First-principles data

ligand dissociation Rh(CH3C(O)CHC(CH2)O)(CO)2* → Rh(CO)2* + CH3C(O)CHC(CH2)O* on the (111) facet of Rh by harmonic transition-state theory on optB88-vdW//rev-vdW-DF2 (remark: the same calculation in rev-vdW-DF2 missed its lab check on barriers; a ligand is bound by another atom than usual; DFT didn't follow the whole path) → log₁₀(k_−1/s⁻¹), reverse step, per site with θ = 1 for each reacting adsorbate, T = 300 °C 9.1
the reaction Co(tmeda)(C2H5)Cl* → Co(tmeda)Cl* + C2H5* on Co(0001), tmeda: tetramethylethylenediamine by harmonic transition-state theory on rev-vdW-DF2 (remark: this method missed its lab check on barriers; a pose with a barely broken bond is lower; the path may rise further; the barrier may be far too high, as the path may not begin at the reactant's lowest pose; only an estimate, as no saddle converged) → log₁₀(k_−1/s⁻¹), reverse step, per site with θ = 1 for each reacting adsorbate, T = 300 °C -4.2
the reaction HCl* → Cl* + H* on Al-terminated RuAl(100) precovered with 5.6 Cl per nm², 1.07 nm² cell by harmonic transition-state theory on optB88-vdW//rev-vdW-DF2 (remark: the same calculation in rev-vdW-DF2 missed its lab check on clean surfaces' barriers; the search may have missed a lower arrangement of the layer) → log₁₀(k_−1/s⁻¹), reverse step, per site with θ = 1 for each reacting adsorbate, T = 300 °C 0.5
the reaction hfac* → CF3CCHC(CF3)O* + O* on Al/Cu-terminated θ-CuAl2(101), hfac: hexafluoroacetylacetonate by harmonic transition-state theory on RPBE//rev-vdW-DF2 (remark: further bonds break past the saddle) → log₁₀(k_−1/s⁻¹), reverse step, per site with θ = 1 for each reacting adsorbate, T = 300 °C -5.7
SiHCl3* → SiHCl2* + Cl* elementary reaction on Si-terminated MnP-type RhSi ((011) facet, axes b < a < c) with an Rh precoverage of 20.2 per nm², 1.58 nm² of surface per periodic cell by harmonic transition-state theory on r2SCAN+rVV10//rev-vdW-DF2 (remark: the same calculation in rev-vdW-DF2 missed its lab check on clean surfaces' barriers; the saddle is mainly another motion than the bond's breaking) → log₁₀(k_−1/s⁻¹), reverse step, per site with θ = 1 for each reacting adsorbate, T = 300 °C -15.2, log10 of the reactive sticking coefficient at 300 °C 0.0
reaction Ni(CH2CHCH2)(Cp)* → Ni(cyclo[CCHCHCHCH])(CH2CHCH2)* + H* on Ni(111) by harmonic transition-state theory on rev-vdW-DF2 (remark: this method missed its lab check on barriers; an adsorbate's ring lies on the surface, and has nearly left its metal) → log₁₀(k_−1/s⁻¹), reverse step, per site with θ = 1 for each reacting adsorbate, T = 300 °C -6.0
surface reaction CO(ads) → C(ads) + O(ads) on Si-terminated NiSi2(111) with 15.6 Si per nm² preadsorbed, 1.15 nm² of surface per periodic cell by harmonic transition-state theory on rev-vdW-DF2 (remark: this method missed its lab check on clean surfaces' barriers; the surface itself rearranges; an adsorbed state may be short-lived; the barrier may be too high, as the path starts above the reactants' lowest state) → log₁₀(k_−1/s⁻¹), reverse step, per site with θ = 1 for each reacting adsorbate, T = 300 °C 2.7
reaction SiH2I2* → SiH2I* + I* on Si-terminated NbSi2(10-12) precovered with 7.8 CH3O per nm², 1.53 nm² of surface per periodic cell by harmonic transition-state theory on RPBE//rev-vdW-DF2 (remark: the surface itself rearranges; the layer rearranges into a higher form than its reference, and a lower one may exist; an adsorbed state may be short-lived; the saddle has no imaginary mode on a rigid slab) → log₁₀(k_−1/s⁻¹), reverse step, per site with θ = 1 for each reacting adsorbate, T = 300 °C -11.9
reaction SiH2Cl2* → SiHCl2* + H* on Ni-terminated δ-Ni2Si(100) (axes b < a < c) precovered with 2.9 PF3 per nm², 1.05 nm² of surface per periodic cell by harmonic transition-state theory on RPBE//rev-vdW-DF2 (remark: the layer rearranges into a higher form than its reference, and a lower one may exist) → log₁₀(k_−1/s⁻¹), reverse step, per site with θ = 1 for each reacting adsorbate, T = 300 °C 10.4, log10 of the reactive uptake coefficient at 300 °C, excluding site blocking by the layer -1.3
the reaction SiBrI3* → SiBrI2* + I* on Si/Ti-terminated C54-TiSi2(131) (axes a < b < c) by harmonic transition-state theory on rev-vdW-DF2 (remark: this method missed its lab check on barriers; it probably has a faster way to split; an earlier saddle may be higher; a reactant or product has no intact minimum; further bonds break past the saddle) → log₁₀(k_−1/s⁻¹), reverse step, per site with θ = 1 for each reacting adsorbate, T = 300 °C 3.3
reaction Ru(Cp)* → Ru(cyclo[CCHCHCHCH])* + H* on Ru(10-11) by harmonic transition-state theory on optB88-vdW//rev-vdW-DF2 (remark: the same calculation in rev-vdW-DF2 missed its lab check on barriers; an adsorbate's ring lies on the surface, and has nearly left its metal) → log₁₀(k_−1/s⁻¹), reverse step, per site with θ = 1 for each reacting adsorbate, T = 300 °C 4.4
reaction Al(CH3CH(CH2)CH3)* + H* → Al* + CH3CH(CH3)CH3* on Al/Cu-terminated η2-CuAl(001) (axes b < c < a) by harmonic transition-state theory on optB88-vdW//rev-vdW-DF2 (remark: the same calculation in rev-vdW-DF2 missed its lab check on barriers) → log₁₀(k_−1/s⁻¹), reverse step, per site with θ = 1 for each reacting adsorbate, T = 300 °C -0.7
conversion of adsorbed AlH(CH3)2Cl and adsorbed TiCl3 into adsorbed Ti(CH3)Cl3 and adsorbed AlH(CH3)Cl on Al-terminated Al3Ti(110) by harmonic transition-state theory on r2SCAN+rVV10//rev-vdW-DF2 (remark: the same calculation in rev-vdW-DF2 missed its lab check on barriers; a lower path, on which other bonds change too, may exist) → log₁₀(k_−1/s⁻¹), reverse step, per site with θ = 1 for each reacting adsorbate, T = 300 °C 2.3
H2(ads) → 2 H(ads) on Al-terminated Al3Ta(110), C precoverage 10.0 nm⁻², 1.4 nm² of surface per periodic cell by harmonic transition-state theory on RPBE//rev-vdW-DF2 (remark: the surface itself rearranges; the layer rearranges into a lower form than its reference; counts from the reactant's rearranged layer; may include a further rebuilding of the surface; the products may have a lower form, or attract; a lower path may have been missed) → log₁₀(k_−1/s⁻¹), reverse step, per site with θ = 1 for each reacting adsorbate, T = 300 °C 4.6
reaction MoCp(NO)* → Mo(Cp)* + NO* on Mo(110) by harmonic transition-state theory on RPBE//rev-vdW-DF2 (remark: an adsorbate's ring lies on the surface, and has nearly left its metal; only an estimate, as no saddle converged) → log₁₀(k_−1/s⁻¹), reverse step, per site with θ = 1 for each reacting adsorbate, T = 300 °C 10.4
the reaction Ir(C2H4)2(Cp)* → Ir(C2H4)2* + (Cp)* on Si-terminated IrSi(011) (axes b < a < c) by harmonic transition-state theory on RPBE//rev-vdW-DF2 (remark: the barrier may be far too high, as the path may not begin at the reactant's lowest pose; DFT didn't follow the whole path) → log₁₀(k_−1/s⁻¹), reverse step, per site with θ = 1 for each reacting adsorbate, T = 300 °C -6.5, log10 of the reactive sticking coefficient at 300 °C -12.7
SiH2Cl2* → SiHCl2* + H* on F-precovered, Si-terminated Mo3Si(110) (14.8 F/nm²), 1.35 nm² of surface per periodic cell by harmonic transition-state theory on optB88-vdW//rev-vdW-DF2 (remark: the same calculation in rev-vdW-DF2 missed its lab check on clean surfaces' barriers; the surface itself rearranges; the layer rearranges into a higher form than its reference, and a lower one may exist; the layer rearranges into a lower form than its reference; the layer has a lower arrangement that the search missed; counts from the reactant's rearranged layer; may include a further rebuilding of the surface) → log₁₀(k_−1/s⁻¹), reverse step, per site with θ = 1 for each reacting adsorbate, T = 300 °C -1.2
reaction SiH4* → SiH3* + H* on Si-terminated TaSi2(10-12) precovered with 3.9 N(CH3)2 per nm², 1.53 nm² of surface per periodic cell by harmonic transition-state theory on rev-vdW-DF2 (remark: this method missed its lab check on clean surfaces' barriers; the surface itself rearranges; the layer rearranges into a higher form than its reference, and a lower one may exist) → log₁₀(k_−1/s⁻¹), reverse step, per site with θ = 1 for each reacting adsorbate, T = 300 °C 7.6
reaction O2* → 2 O* on Al-terminated D023-ZrAl3(110) by harmonic transition-state theory on optB88-vdW//rev-vdW-DF2 (remark: the same calculation in rev-vdW-DF2 missed its lab check on barriers; it probably has a faster way to split; no saddle, as the path falls straight to the products; a reactant or product has no intact minimum) → log₁₀(k_−1/s⁻¹), reverse step, per site with θ = 1 for each reacting adsorbate, T = 300 °C -34.0
reaction cyclo[C(CH3)(NCH3)N(CH3)Si]* → SiC(CH3)(NCH3)2* on Ni/Si-terminated NiSi(010) (axes b < a < c) by harmonic transition-state theory on rev-vdW-DF2 (remark: this method missed its lab check on barriers; the surface itself rearranges; a pose that displaces a surface atom is lower; the barrier may be far too high, as the path may not begin at the reactant's lowest pose) → log10(k_rev/s⁻¹) at 300 °C 8.5
the reaction Si3H8* → SiH3SiH2SiH2* + H* on Ru/Si-terminated CsCl-type RuSi(110) precovered with 7.2 Cl per nm², 0.97 nm² cell by harmonic transition-state theory on r2SCAN+rVV10//rev-vdW-DF2 (remark: the same calculation in rev-vdW-DF2 missed its lab check on clean surfaces' barriers; the surface itself rearranges; the layer rearranges into a higher form than its reference, and a lower one may exist; the barrier may be too high, as the path starts above the reactants' lowest state; the saddle has no imaginary mode on a rigid slab; the saddle is mainly another motion than the bond's breaking) → log₁₀(k_−1/s⁻¹), reverse step, per site with θ = 1 for each reacting adsorbate, T = 300 °C 11.7
reaction W((CH3)3CN)* → W(CH3C(CH2)(CH3)N)* + H* on W(110) by harmonic transition-state theory on rev-vdW-DF2 (remark: this method missed its lab check on barriers; the barrier may be too low, as DFT didn't follow the whole path) → log₁₀(k_−1/s⁻¹), reverse step, per site with θ = 1 for each reacting adsorbate, T = 300 °C 4.6
CH2C* → CH2* + C* step on the Si-terminated (210) surface of HfSi (axes b < c < a) by harmonic transition-state theory on rev-vdW-DF2 (remark: this method missed its lab check on barriers; the surface itself rearranges) → log₁₀(k_−1/s⁻¹), reverse step, per site with θ = 1 for each reacting adsorbate, T = 300 °C -0.2
the reaction Ir(cod)(Cp)* + O* → Ir(cyclo[CCHCHCHCH])(cod)* + OH* on Ir(111), cod: 1,5-cyclooctadiene by harmonic transition-state theory on RPBE//rev-vdW-DF2 (remark: an adsorbate's ring lies on the surface, and has nearly left its metal; a lower path, on which other bonds change too, may exist; only an estimate, as no saddle converged) → log₁₀(k_−1/s⁻¹), reverse step, per site with θ = 1 for each reacting adsorbate, T = 300 °C -5.0
surface reaction SiH2I2* → SiH2I* + I* on CoSi (100), Co/Si-terminated, carrying 5.1 I per nm² beforehand, 1.17 nm² of surface per periodic cell by harmonic transition-state theory on RPBE//rev-vdW-DF2 (remark: the layer rearranges into a higher form than its reference, and a lower one may exist; the search may have missed a lower arrangement of the layer; only an estimate, as no saddle converged) → log₁₀(k_−1/s⁻¹), reverse step, per site with θ = 1 for each reacting adsorbate, T = 300 °C 9.1
reaction Co(CH3C(O)CC(CH3)O)(acac)2* → Co(acac)2* + CH3C(O)CC(CH3)O* on Co/Si-terminated CoSi2(110), acac: acetylacetonate by harmonic transition-state theory on optB88-vdW//rev-vdW-DF2 (remark: the same calculation in rev-vdW-DF2 missed its lab check on barriers; the surface itself rearranges; the barrier may be too low, as DFT didn't follow the whole path; the saddle is mainly another motion than the bond's breaking) → log₁₀(k_−1/s⁻¹), reverse step, per site with θ = 1 for each reacting adsorbate, T = 300 °C 4.2
the reaction Al(N(CH3)2)2(Cp)* → Al(N(CH3)2)(Cp)* + N(CH3)2* on Al/Co-terminated CoAl(110) by harmonic transition-state theory on optB88-vdW//rev-vdW-DF2 (remark: the same calculation in rev-vdW-DF2 missed its lab check on barriers; an adsorbate's ring lies on the surface, and has nearly left its metal) → log₁₀(k_−1/s⁻¹), reverse step, per site with θ = 1 for each reacting adsorbate, T = 300 °C 6.7
loss of one I atom from adsorbed SiBr3I to the surface, forming SiBr3* and I*, on Si-terminated Mo5Si3(110) by harmonic transition-state theory on RPBE//rev-vdW-DF2 (remark: DFT didn't follow the whole path) → log₁₀(k_−1/s⁻¹), reverse step, per site with θ = 1 for each reacting adsorbate, T = 300 °C 1.9, log10 of the reactive sticking coefficient at 300 °C -9.6
Si2H6(ads) → SiH3SiH2(ads) + H(ads) on Si-terminated PtSi(011), axes b < a < c, at an Si precoverage of 15.8 nm⁻², 1.58 nm² of surface per periodic cell by harmonic transition-state theory on rev-vdW-DF2 (remark: this method missed its lab check on clean surfaces' barriers; the surface itself rearranges; the layer rearranges into a lower form than its reference; an adsorbed state may be short-lived; the search may have missed a lower arrangement of the layer) → log₁₀(k_−1/s⁻¹), reverse step, per site with θ = 1 for each reacting adsorbate, T = 300 °C -4.6
reaction Si2H6* → 2 SiH3* on Si-terminated tetragonal MoSi2(112) precovered with 2.4 (CH3)3CN per nm², 1.65 nm² of surface per periodic cell by harmonic transition-state theory on RPBE//rev-vdW-DF2 → log₁₀(k_−1/s⁻¹), reverse step, per site with θ = 1 for each reacting adsorbate, T = 300 °C -3.9, log10 of the reactive uptake coefficient at 300 °C, excluding site blocking by the layer -26.0
reaction Al(CH3)2(Cp)* → Al(CH3)2* + (Cp)* on Al-terminated NiAl(100) by harmonic transition-state theory on RPBE//rev-vdW-DF2 (remark: no saddle was found on the path) → log₁₀(k_−1/s⁻¹), reverse step, per site with θ = 1 for each reacting adsorbate, T = 300 °C 5.1, log10 of the reactive sticking coefficient at 300 °C 0.0
the reaction AlCpI2* → AlCpI* + I* on Al-terminated Ni2Al3(10-11) by harmonic transition-state theory on rev-vdW-DF2 (remark: this method missed its lab check on barriers) → log₁₀(k_−1/s⁻¹), reverse step, per site with θ = 1 for each reacting adsorbate, T = 300 °C 8.9, log10 of the reactive sticking coefficient at 300 °C 0.0